DFT results

With HSE06, we obtain for interstitial H near the interface between nitrided SiO2 and the polar faces of 4H-SiC (in amorphous SiO2, 3.5 Å from interface 1 (nitrided SiO2 on Si-face 4H-SiC(0001)), bonded to 1 C for q = +1 and 1 Si for q = -1) (remark: one site in one model; its depth differs with its charge) a net spin moment of the cell at charge -1 of 0.00 Bohr magnetons, a shortest bond length of the H atom, to Si, charge state -1 of 1.461 angstrom and a q_IAO(H), charge state -1 of -0.19 e.